{"formula": "amorphous In-Ga oxide (In:Ga = 1:2)", "case": "O atom (neighbours Ga at 1.87 Å (which has 4 O), Ga at 1.92 Å (4 O), In at 2.13 Å (4 O); 4.08 Å from the defect) at an O vacancy holding one H (charge 0; as H on metal; the missing O was bonded to 4 In; nearest metals In at 2.0 Å, In at 2.3 Å, In at 2.4 Å, Ga at 3.4 Å and Ga at 3.6 Å)", "xc": "HSE06 on r²SCAN geometries", "remark": "a learned potential made the glass; it may ionize in a larger cell; this form is never the stable one in HSE06", "s-projected atomic spin population (PAW sphere) [electrons]": 0.018, "spin-up minus spin-down p occupancy of the atom's PAW sphere [electrons]": 0.025}
{"formula": "InGaZnO₄ in a low-density amorphous state at 4.75 g/cm³", "case": "In atom (neighbours O at 2.05, 2.11, 2.19, 2.23 and 2.34 Å; H at 2.13 Å; nearest metal Zn at 3.01 Å; 2.13 Å from the defect) at an O vacancy holding one H (charge 0; as H on metal; the missing O was bonded to 2 In and 1 Zn; nearest metals In at 2.1 Å, Zn at 2.2 Å, In at 2.4 Å, Ga at 3.1 Å and Ga at 3.8 Å)", "xc": "r²SCAN", "remark": "a learned potential made the glass; it may ionize in a larger cell; this form is never the stable one in HSE06", "s-projected atomic spin population (PAW sphere) [electrons]": 0.005, "spin-up minus spin-down p occupancy of the atom's PAW sphere [electrons]": 0.006, "d-orbital spin population in the atom's PAW sphere [electrons]": 0.002}
{"formula": "amorphous Ga-Zn oxide (Ga:Zn = 1:1)", "case": "Zn atom (neighbours O at 1.94, 1.98, 2.13 and 2.14 Å; nearest metal Zn at 2.65 Å; 5.09 Å from the defect) at an O vacancy holding one H (charge 0; as H on metal; the missing O was bonded to 2 Ga and 1 Zn; nearest metals Ga at 1.9 Å, Ga at 2.0 Å, Zn at 3.4 Å, Ga at 3.7 Å and Ga at 3.7 Å)", "xc": "r²SCAN", "remark": "a learned potential made the glass; this form is never the stable one in HSE06", "s-projected atomic spin population (PAW sphere) [electrons]": 0.024, "spin-up minus spin-down p occupancy of the atom's PAW sphere [electrons]": 0.026, "d-orbital spin population in the atom's PAW sphere [electrons]": 0.017}